DFT results

interstitial Co in a-SiCN:H with 21 at.% H, Fermi energy at midgap / DD-PBE0 on r2SCAN geometries (remark: not checked against measurements; the glass is a bond-switching model; the guest binds to a flaw of the glass in some cells) / most stable charge state 1 e
Si in Fd-3m, Co on Si's site at the 90° Shockley partial, Burgers vector 1/6⟨112⟩, line along ⟨110⟩, glide plane (111), core structure: glide set, with the double-period reconstruction, one defect per 15.4 Å of line / HSE06 on r2SCAN geometries (remark: not checked against measurements) / stable q (core site, E_F − E_V = E_g/2) 0.00 e / thermodynamically stable defect charge state in bulk, midgap Fermi level -1 e / Fermi level above the bulk VBM at which the defect at the core changes between charge states 0 and -1 0.79 eV / bulk defect level (+1/0) above E_v 0.16 eV / bulk defect level (0/-1) above E_v 0.53 eV / bulk defect level (-1/-2) above E_v 0.93 eV
an extra Ta atom in fluorosilicate glass (SiOF) with 7% F, Fermi level at mid-gap / r2SCAN+rVV10 on r2SCAN geometries (remark: not checked against measurements; the glass is a bond-switching model; no lower charge was tried) / most stable charge state 0.00 e
single interstitial Rh atom in a-Ga2O3, Fermi energy at midgap / DFT-r2SCAN (remark: not checked against measurements; a learned potential made the glass) / most stable charge state 2 e
GaSb in F-43m, Te on Sb's site at the Sb core of the 90° Shockley partial, Burgers vector 1/6⟨112⟩, line along ⟨110⟩, glide plane (111), core structure: glide set, with the double-period reconstruction, one defect per 17.3 Å of line / HSE06 on r2SCAN geometries (remark: not checked against measurements; an electronic state is unsure) / stable q (core site, E_F − E_V = E_g/2) -1 e / thermodynamically stable defect charge state in bulk, midgap Fermi level 1 e
silicon carbide (SiC) in F-43m, Al_Si at the perfect screw dislocation, Burgers vector 1/2⟨110⟩, line along ⟨110⟩, core structure: glide set, reconstructed with a double period, one defect per 12.3 Å of line / HSE06 on r2SCAN geometries (remark: not checked against measurements) / stable q (core site, E_F − E_V = E_g/2) -1 e / thermodynamically stable defect charge state in bulk, midgap Fermi level -1 e / Fermi level above the bulk VBM at which the defect at the core changes between charge states +1 and -1 0.95 eV
single interstitial Mn atom in a-Si3N4, Fermi energy at midgap / DD-PBE0 on r2SCAN geometries (remark: not checked against measurements; a learned potential made the glass; no lower charge was tried; the guest binds to a flaw of the glass in some cells; this method may prefer other sites) / most stable charge state 0.00 e
an extra Ag atom in organosilicate glass (SiCOH) with CH2 as a quarter of its bridges, Fermi level at mid-gap / DD-PBE0 on r2SCAN geometries (remark: not checked against measurements; the glass is a bond-switching model) / most stable charge state 1 e
carbon (C) in Fd-3m, carbon vacancy at the 30° Shockley partial dislocation core, Burgers vector 1/6⟨112⟩, line along ⟨110⟩, glide plane (111), core structure: glide set, with its core atoms paired along the line, one defect per 10.1 Å of line / HSE06 on r2SCAN geometries (remark: not checked against measurements) / stable q (core site, E_F − E_V = E_g/2) -1 e / thermodynamically stable defect charge state in bulk, midgap Fermi level -1 e / Fermi level above the bulk VBM at which the defect at the core changes between charge states +1 and 0 0.75 eV / Fermi level above the bulk VBM at which the defect at the core changes between charge states 0 and -1 2.49 eV / Fermi level above the bulk VBM at which the defect at the core changes between charge states -1 and -2 4.08 eV / bulk defect level (+2/+1) above E_v 0.24 eV
interstitial Ti in a-SiCN:H with 39 at.% H, Fermi energy at midgap / PBEsol on r2SCAN geometries (remark: not checked against measurements; the glass is a bond-switching model; no lower charge was tried; this method may prefer other sites) / most stable charge state 0.00 e
gold interstitial in hydrogenated silicon nitride glass (SiN:H), 20 at.% hydrogen, Fermi energy at midgap / PBEsol on r2SCAN geometries (remark: not checked against measurements; the glass is a bond-switching model; no lower charge was tried; the guest binds to a flaw of the glass in some cells; this method may prefer other sites) / most stable charge state 1 e
single interstitial Ge atom in a-Ta3N5, Fermi energy at midgap / DFT-r2SCAN (remark: not checked against measurements; a learned potential made the glass) / most stable charge state 4 e